Task: estimate the ωB97X-D3(BJ) result for gaseous BaF2⁺ (doublet, cation of: barium difluoride).
Answer: Ba–F distance (center to ligand) 2.328 Å and ∠F–Ba–F 49 deg